## Ti4CNF4 (space group P2/m)
r2SCAN+rVV10, for the best-conducting or the mean polarisation results
energy of the lowest plasmon for the best-conducting or the mean polarisation: 3.42 eV

## Na5S2Br (space group P3m1)
an optimally tuned hybrid with spin-orbit coupling results
computed band gap: 4.6 eV

## RbZnP (space group P6<sub>3</sub>/mmc, hexagonal), temperature: 300
r²SCAN results
lattice thermal conductivity in its best direction at 300 K by the Boltzmann equation in r2SCAN: 5.13 W/(m K)
lattice thermal conductivity in r2SCAN at 300 K in the worst direction: 1.95 W/(m K)
ratio of the lattice thermal conductivity in r2SCAN at 300 K in the best direction to that in the worst: 2.6
mean lattice thermal conductivity with one isotope of each element at 300 K by the Boltzmann equation in r2SCAN: 4.25 W/(m K)
mean width of the phonons, as a share of their frequency, at 300 K by the Boltzmann equation in r2SCAN: 1.4 %
free path beyond which half of the heat is carried at 300 K by the Boltzmann equation in r2SCAN: 13.6 nm

## AgTcO<sub>3</sub> (space group Pm-3m, cubic)
r²SCAN results
least plasma energy over polarisations: 3.98 eV
share of sunlight that a flat surface absorbs: 53 %
share of daylight that a film 20 nm thick passes: 40 %

## La<sub>2</sub>GeI<sub>2</sub> (space group P-3m1, trigonal)
HSE06 with spin-orbit coupling results
valley splitting of the valence edge in HSE06: 0.000 meV

## anatase-type SnO2 (space group I41/amd)
r²SCAN results
energy of formation: -1.8 eV per atom
expt.: SnO2 (rutile, P42/mnm): formation enthalpy -138.8 kcal/mol

## α-quartz GeO<sub>2</sub> (space group P3<sub>1</sub>21, trigonal)
r²SCAN results
hole mass in the heaviest direction: 13.73 mₑ
holes' distance to the next band at their edge: 0.15 eV

## NaMg<sub>2</sub>Se<sub>2</sub>Cl (space group Cmc2<sub>1</sub>, orthorhombic)
r²SCAN results
volume: 27 Å³ per atom

## CuAl<sub>3</sub>As<sub>2</sub>Se<sub>2</sub> (space group P-4m2, tetragonal)
r²SCAN results
energy of formation: -0.7 eV per atom

## LaCu<sub>2</sub>Al<sub>3</sub> (space group P6/mmm, hexagonal)
GGA-PBEsol results
energy of formation: -0.4 eV per atom

## CsOH (space group R3m, rhombohedral)
r²SCAN results
net moment: 0.0 μB per atom

## Co3InSnS2 (space group R-3m)
r²SCAN results
volume: 15 Å³ per atom